{"formula": "diamond cubic Si", "case": "substitutional N atom paired with a substitutional Ge atom, charge 0, spin 1/2, about C3v symmetry, nucleus: Si with 3 Si at 2.34 to 2.35 Å and 1 Ge at 2.37 Å, 2.37 Å from the atom with the most spin, mean of 3 alike", "xc": "HSE06", "remark": "sensitive to the k-mesh", "spin density integrated over the atom's Voronoi cell [electrons]": 0.037, "site-projected net spin of s character (PAW sphere) [electrons]": -0.001, "atomic p spin population ρ_p (PAW sphere) [electrons]": 0.004, "d-orbital spin population in the atom's PAW sphere [electrons]": 0.005}
{"formula": "4H-SiC", "case": "O interstitial paired with a C interstitial, 4H polytype, charge +1, spin 1/2, about Cs symmetry, nucleus: C with 1 O at 1.46 Å, 1 C at 1.48 Å and 2 Si at 1.86 Å, 1.48 Å from the atom with the most spin", "xc": "r2SCAN on HSE06 geometries", "spin density integrated over the atom's Voronoi cell [electrons]": 0.031}